{"formula": "Co", "sg": "Fm-3m", "experimental value": "saturation moment per atom = 1.7 μB (close-packed cubic)", "xc": "DFT-PBEsol", "magnetization M [μ_B/atom]": 1.61}
{"formula": "Li2BiNbO6", "sg": "R3", "xc": "DFT-PBEsol", "unit-cell parameter a [Å]": 5.221, "c lattice constant [Å]": 14.01, "mass density [g/cm^3]": 6.202, "⟨dNN⟩ [Å]": 1.970, "shortest center-to-vertex distance in the Nb coordination polyhedron [Å]": 1.927, "largest Nb–ligand distance in the first coordination shell [Å]": 2.046}
{"formula": "ordered InAs0.25Sb0.75", "sg": "P-4m2", "xc": "PET-MAD-S 1.6 (machine-learned potential)", "elastic stiffness coefficient c44 [GPa]": 29.94, "VRH Poisson's ratio": 0.292, "estimated Vickers hardness (empirical correlation) [GPa]": 3.385, "isotropic aggregate VP [km/s]": 3.683, "isotropic aggregate VS [km/s]": 1.997, "Debye characteristic temperature from elastic data [K]": 206.4}
{"formula": "CoRuGeSi", "sg": "P4mm", "case": "-1% biaxial strain in the (110) plane", "xc": "MACE-MPA-0 (machine-learned potential)", "strain energy per atom [meV/atom]": 3.181, "⟨σ∥⟩ (tension positive) [GPa]": -3.982}
{"formula": "ordered InP0.5As0.5", "sg": "P-4m2", "case": "+2% biaxial strain in the (100) plane, other dimensions held", "xc": "PET-OMat-S (machine-learned potential)", "remark": "without LO-TO splitting", "highest optical phonon frequency at Γ [cm^-1]": 268}
{"formula": "Fe5Ni3", "sg": "C222", "case": "+2% biaxial strain in the (001) plane", "experimental value": "unstrained Fe0.625Ni0.375 (alloy): saturation moment per atom = 1.914 μB (2 K, mean moment, mainly fcc)", "xc": "DFT-PBEsol", "magnetization M [μ_B/atom]": 1.83}
{"formula": "Cd3ZnSe2Te2", "sg": "P3m1", "xc": "SevenNet-l3i5+D3(BJ) (machine-learned potential)", "G_Hill [GPa]": 12.20, "E_Hill [GPa]": 33.61, "elastic stiffness coefficient c11 [GPa]": 61.61, "elastic stiffness coefficient c12 [GPa]": 40.58, "elastic stiffness coefficient c13 [GPa]": 32.83, "elastic stiffness coefficient c33 [GPa]": 76.36}
{"formula": "NbSe2", "sg": "P63/mmc", "case": "at 3 GPa", "xc": "DFT (LDA)", "D(E) averaged from about 0.2 eV below to about 0.2 eV above EF [states/eV per atom]": 0.800}